Simulation summary

Q: What does PBEsol ΔSCF on r2SCAN+rVV10 geometries give for a C atom (in C12H30MoN4; bonded to N and 3 C; one of 2 alike) of reacted Mo(NtBu)2(NMe2)2 (split into C10H24MoN3 (on W) and C2H6N (on W)) on W(110) (clean surface) (coverage = 0.67/nm2) (remark: not checked against measurements; other products may be lower)?
A: The core-level C 1s binding-energy shift (relative to C bonded to N and 3 C in gaseous Mo(NtBu)2(NMe2)2, after adding the adsorbate-free surface's work function) is -0.25 eV.

Task: estimate the RPBE//rev-vdW-DF2 result for CCH2CH2C adsorbed on Ir(111) precovered with 3.9 N per nm² (1.03 nm² cell) (remark: the same calculation in rev-vdW-DF2 missed its lab check on clean surfaces).
Answer: formation energy with CH4(g) and H2(g) as reference states 4.81 eV and ΔE_ads relative to the clean surface (positive = weaker adsorption) 0.79 eV

Task: estimate the detailed balance with unit sticking on rev-vdW-DF2 result for Co(EtCp)2 adsorbed on Co/Si-terminated CoSi2(110) (remark: this method missed its lab check on binding energies).
Answer: log₁₀ of the desorption rate coefficient in s⁻¹ at 200 °C 1.6, log₁₀ of the desorption rate coefficient in s⁻¹ at 300 °C 4.6 and log₁₀ of the desorption rate coefficient in s⁻¹ at 400 °C 6.7

Q: What does r2SCAN on HSE06 geometries give for the V_N–Sc_Ga center in wurtzite GaN (charge -1, spin 1, about Cs symmetry, nucleus: N with 4 Ga at 1.94 to 1.99 Å, 4.33 Å from the atom with the most spin, mean of 2 alike) (remark: the ground state is unsure)?
A: The ¹⁴N quadrupole coupling constant e²qQ/h is 0.17 MHz and the local spin population from Voronoi analysis is 0.037 electrons.

Task: estimate the rev-vdW-DF2 with HSE06 band edges result for Ni_Ga in luzonite-type Ga0.75Al0.25As (ordered compound, μi set to the pure elements) (remark: not checked against measurements).
Answer: formation energy with the Fermi level at midgap 1.57 eV and most stable charge state with the Fermi level at midgap -1 e

Task: estimate the optB88-vdW//rev-vdW-DF2 result for Rh(acac)(CO)2_ad → Rh(CH3C(O)CHC(CH2)O)(CO)2_ad + H_ad on rhodium (111) bearing 11.4 preadsorbed Al per nm² (1.57 nm² cell, acac: acetylacetonate) (remark: the same calculation in rev-vdW-DF2 missed its lab check on clean surfaces' barriers; the layer has a lower arrangement that the search missed; the surface itself rearranges; the search may have missed a lower arrangement of the layer; further bonds break past the saddle).
Answer: energy of the activated complex relative to the reactant in the gas phase -3.06 eV

Q: What does r²SCAN give for Br_i in HfN [#225] (most stable, Br replaces an N atom and kicks it out, 4 N and 6 Hf around Br, host N displaced off lattice sites, Br chemical potential from Br2 molecules in the gas phase) (remark: not checked against measurements; the small cell strains the interstitial, raising its energy)?
A: The heat of solution without zero-point correction is 10.04 eV and the ZPE-corrected solution energy is 10.08 eV.

Task: estimate the r2SCAN molecular dynamics result for the indium recoil atom in InP [#216] (E_PKA = 10.9 eV, single run, coordination 4 P, 144-atom box, 0 K, recoil angle ≈3° to [-1-1-1] and 68° to a PKA-to-neighbor bond vector, impact parameter b = 2.2 Å for P 4.4 Å ahead) (remark: may be off, as a trajectory didn't conserve energy well).
Answer: time of maximum E_pot 246.4 fs, PKA displacement at the potential energy maximum 4.41 angstrom, minimum In–In distance reached in the cell 2.62 angstrom, d_min(In–P) reached in the cell 2.33 angstrom and minimum P–P distance reached in the cell 3.33 angstrom

Task: estimate the rev-vdW-DF2 result for an ordered monolayer of the phosphonic acid C2H7O3P (R-PO(OH)2 → RPO3H* + H*, R = ethyl, H* on a surface anion) on uncoated wurtzite-phase ZnO (10-10) (surface density 2.98 molecules per nm², 1 in each cell).
Answer: average number of bonds to the surface 2 per molecule and avg. bond length, adsorbate O to substrate Zn 1.96 angstrom

Q: What does r2SCAN ΔSCF on HSE06 geometries give for an O atom (bonded to 4 Hf at 2.07 to 2.35 Å; 2.6 Å from the defect's centre; 2.4 Å into the monoclinic HfO2 from the interface) at an O vacancy (charge +2; 3.5 Å into the monoclinic HfO2 from the interface) in a stack of m-HfO2(001)/a-SiO2 heterostructure (remark: atoms' shifts narrowly missed their lab check; one small model of the interface; atoms move off their sites; the defect has rebonded away from its first site)?
A: The change in the same atom's O 1s binding energy on introducing the defect is 0.70 eV.

Q: What does HSE give for Hf_Se in free-standing monolayer 2H-MoSe2 (remark: not checked against measurements)?
A: The neutral defect formation energy, μ_Hf from hcp Hf, μ_Se from solid Se is 2.52 eV.

Q: What does r2SCAN+rVV10 give for a shorted capacitor of wurtzite Zn0.67Mg0.33O (0001) between Al-ended NiAl(001) electrodes (8 cation planes thick, ordered alloy with zigzag chains of the rarer cation, CsCl-type NiAl strained to fit the film, single domain) (remark: not checked against measurements; an interface reacted; sensitive to the k-mesh; carriers spilled into the film in r2SCAN+rVV10, so barriers and fields reflect a pinned band edge, not the interface)?
A: The electric flux density D at mid-thickness of the film is 84.9 μC/cm².

Q: What does PBEsol at r2SCAN's lattice give for Li on Ga's site next to Si on Ga's site in β-Ga2O3 [C2/m] (charge 0, at a 4-fold site of Ga, C1 symmetry, local vibrational mode: the 3rd highest of 3, mainly a stretch of O-Si) (remark: its lab check passed, but had no case like this; may lie within the host's longitudinal optical band)?
A: The harmonic wavenumber is 818 1/cm.

Q: What does HSE06 on r2SCAN geometries give for heavily Cd-doped InAlP2 (P-4m2) with 6.25% substitution on the In sublattice (6.8×10²⁰ cm⁻³) (non-SOC calculation, ordered alloy host at its undoped r2SCAN lattice constants, periodic neutral impurity array) (remark: this method missed its lab check)?
A: The optical effective mass of holes m*_opt is 0.636 m₀ and the unscreened plasma frequency is 1.21 eV.

Task: estimate the HSE06 on r2SCAN geometries result for an O atom (bonded to 1 In and 2 Ga; 3.39 Å from the defect) at an O vacancy holding one H (charge -1; as H on metal; the missing O was bonded to 4 In; nearest metals In at 2.0 Å, In at 2.1 Å, In at 2.3 Å, In at 2.4 Å and In at 3.8 Å) in a-In-Ga-O (cation ratio In:Ga = 1:1) (remark: such values missed their lab check; a learned potential made the glass; it may ionize in a larger cell; metals trap two of the electrons, and in HSE06 such forms are almost never as stable as charge +1).
Answer: ¹⁷O quadrupolar coupling constant C_Q 5.53 MHz

Task: estimate the HSE result for an N atom (bonded to 1 Si at 1.68 Å and 3 Ga at 2.05 to 2.07 Å; bonded to the added Si; 1.4 Å into the GaN from the interface at the Ga face (0001) of GaN) at a Ga dangling bond (backed by three N) with Si in place of the Ga (charge +2; 1.3 Å into the GaN from the interface at the Ga face (0001) of GaN) in a stack of SiO2/GaN (polar faces) (remark: one small model of the interface).
Answer: q_N (IAO, ground state) -0.92 e

Q: What does r²SCAN give for Pt_i in sapphire (Al2O3) (N↑ − N↓ equivalent to 0 μB at q = 0 and 1 μB at q = -1, higher-lying local minimum at q = 0) (remark: one charge is never the lowest (negative U); one vibration describes it poorly; from an extrapolated curve; such values missed their lab check)?
A: The Huang–Rhys factor for lattice relaxation after the charge-state change 0 → -1, evaluated in charge state -1 is 82.

Task: estimate the HSE06 on r2SCAN geometries result for an O atom (bonded to 2 In and 2 Zn; 3.14 Å from the defect) at an O vacancy holding one H (charge -1; as H on metal; the missing O was bonded to 1 In and 3 Zn; nearest metals Zn at 1.9 Å, Zn at 2.1 Å, In at 2.3 Å, Zn at 2.4 Å and Zn at 2.8 Å) in a-In-Zn-O (cation ratio In:Zn = 1:2) (remark: such values missed their lab check; a learned potential made the glass; it may ionize in a larger cell; metals trap two of the electrons, and in HSE06 such forms are almost never as stable as charge +1).
Answer: ¹⁷O quadrupolar coupling constant C_Q 2.64 MHz

Task: estimate the r²SCAN result for an O atom (bonded to 3 Ga; 3.26 Å from the defect) at an O vacancy (charge 0; the missing O was bonded to 3 Ga; nearest metals Ga at 1.5 Å, Ga at 1.6 Å, Ga at 2.1 Å, Ga at 3.3 Å and Ga at 3.4 Å) in a-In-Ga-O (cation ratio In:Ga = 1:5) (remark: not checked against measurements; a learned potential made the glass; with the core hole its sign may differ).
Answer: initial-state O 1s core-level binding energy shift relative to the O average in the defect-free film 0.32 eV and initial-state chemical shift of the O 1s XPS binding energy from the same atom's defect-free value -0.40 eV

Q: What does r²SCAN give for the V_O–Si_La center in A-type La2O3 (net charge +3, on 6-fold O (O–La distance 2.73 Å) and 4-fold O (O–La distances 2.37 to 2.45 Å) sites) (remark: such values missed their lab check)?
A: The initial-state O 1s core-level binding energy shift relative to the pristine crystal for an atom 4.7 Å from the defect center is 0.98 eV, the initial-state O 1s core-level binding energy shift relative to the pristine crystal for an atom 5.0 Å from the defect center is 0.36 eV and the initial-state O 1s core-level binding energy shift relative to the pristine crystal for an atom 5.1 Å from the defect center is 0.48 eV.

Task: estimate the r2SCAN + Landauer transport result for Mg substituting for Sc at the Σ11 (113)[1-10] symmetric tilt grain boundary of L1₂ Al3Sc (segregant areal density 1.81 nm^-2) (remark: this method missed its lab check on pure metals' clean boundaries; may not be converged).
Answer: ΔγGB (specific resistance change from the clean GB) -0.15 fΩ m², RA product 1.58 fΩ m², mean electron reflection probability 47.5 % and conductance per area from the Landauer formula 0.3003 ×10¹⁵ S/m²

Task: estimate the r2SCAN+rVV10 result for (001) cleavage of SnO [#129] (litharge structure, cleaved between atomic planes 2.48 Å apart, Sn-terminated on both faces).
Answer: rigid decohesion energy at an opening of 1.4 Å 0.242 J/m2, rigid decohesion energy at an opening of 1.9 Å 0.318 J/m2, rigid decohesion energy at an opening of 2.6 Å 0.395 J/m2, rigid decohesion energy at an opening of 3.6 Å 0.456 J/m2 and unrelaxed cleavage energy at full separation 0.521 J/m2

Task: estimate the PBEsol on r2SCAN geometries result for Si migration by the vacancy mechanism in RhSi [Pnma] (self-diffusion, axes b < a < c, rich limits set by the pure elements or spontaneous vacancies, ignoring other compounds) (remark: the same calculation in r2SCAN missed its lab check; a lower path may be missing; diffusion in real samples may be far faster).
Answer: Q with thermal equilibrium vacancies (Rh-rich limit) 2.70 eV and Q with thermal equilibrium vacancies (Si-rich limit) 4.47 eV

Task: estimate the r2SCAN+rVV10//rev-vdW-DF2 result for Ru(EtCp) adsorbed on Ru(10-15) precovered with 11.8 O per nm² (surface cell area 1.35 nm²) (remark: the same calculation in rev-vdW-DF2 missed its lab check on clean surfaces; the search may have missed a lower arrangement of the layer).
Answer: formation energy referenced to solid Ru and gas-phase CH4 and H2 6.62 eV

Task: estimate the r²SCAN result for a Ga atom (bonded to 5 O at 1.86 to 2.01 Å) in amorphous InGaZnO_x (In/Ga/Zn molar ratio 3/1/1) (defect-free, melt-quenched sample 7) (remark: such values missed their lab check; a learned potential made the glass).
Answer: ⁷¹Ga C_Q -9.6 MHz and asymmetry parameter of the nuclear quadrupole interaction 0.41

Task: estimate the rev-vdW-DF2 result for a SnSSe (Se-Sn-S from the bottom) on HfSe2 bilayer in AbC AbC stacking (sites labeled bottom to top, uppercase for anions and lowercase for cations, strained to the same lattice parameter) (remark: not checked against measurements; sensitive to the choice of valence shells).
Answer: interlayer separation measured between the facing planes of atoms 3.034 angstrom

Task: estimate the r2SCAN+rVV10 on r2SCAN geometries result for an extra Ru atom in amorphous MgAl2O4 (charge +1, Fermi level at mid-gap, mean over cells' lowest sites) (remark: not checked against measurements; a learned potential made the glass).
Answer: solution energy with respect to elemental bulk Ru 3.98 eV and solution energy relative to a free Ru atom -2.69 eV

Task: estimate the r2SCAN+rVV10 result for a near-interface V_S–Cl defect in an a-HfO2/ML WS2 stack (distance to interface 1 = 1.5 Å, in 1L-WS2) (remark: one site in one model; not checked against measurements).
Answer: energy to remove the bound Cl as a free atom, with EF at the VBM of monolayer WS2 4.55 eV and Eb (>0 bound, free Cl atom reference) at midgap EF in ML WS2 3.69 eV

Task: estimate the r²SCAN result for an O atom (bonded to 4 In at 2.15 to 2.35 Å) in amorphous In-Ga oxide (In:Ga = 3:1) (defect-free, quenched sample 5) (remark: such values missed their lab check; a learned potential made the glass).
Answer: ¹⁷O quadrupolar coupling constant C_Q 1.94 MHz and asymmetry parameter of the nuclear quadrupole interaction 0.54

Task: estimate the transition-state theory with Eckart tunneling on PBE0-D3(BJ)//ωB97X-D3(BJ) result for the gas-phase oxidative addition of GeH4 to Ir(acac)(CO)2 to give IrH(GeH3)(acac)(CO)2 (acac: acetylacetonate) (remark: the same calculation in ωB97M-V missed its lab check on rates; may be far slower at low pressure).
Answer: log10 rate constant (cm3 molecule-1 s-1, 100 °C, high-P limit) -22.8, log10 rate constant (cm3 molecule-1 s-1, 200 °C, high-P limit) -20.8, log10 rate constant (cm3 molecule-1 s-1, 300 °C, high-P limit) -19.5 and log10 rate constant (cm3 molecule-1 s-1, 400 °C, high-P limit) -18.5

Q: What does ωB97X-D3(BJ) give for the product complex of the gas-phase ligand exchange AlH(CH3)2 + Al(N(CH3)2)3 → Al(N(CH3)2)(CH3)2 + AlH(N(CH3)2)2 (spin multiplicity 1)?
A: The ΔS with respect to the free reactants at 298 K and 1 bar is -213.0 J/(mol K), the d(Al–N) of the additional bond between the reactants is 1.96 angstrom, the order of the additional aluminum-nitrogen bond between the two reacting species from Mayer analysis is 0.62 and the Σq_Hirshfeld (atoms of reactant 1) is -0.16 e.

Q: What does r2SCAN molecular dynamics give for the recoil ejection of HfF from the surface of clean amorphous HfO2 after replacing O with 2 F at 0.8 nm⁻² (outward kick normal to the surface on all of HfF including shared ligands, 5 Hf-O and 1 F-Hf bonds to the surface, Hf 1.08 Å below the highest atom, A = 1.19 nm², T = 0 K) (remark: not checked against measurements; it passes close to another atom; a learned potential made the glass; the threshold for a recoil of one of its atoms alone could be quite different)?
A: The threshold recoil energy for ejection of Hf as HfFO2 is 19.9 eV.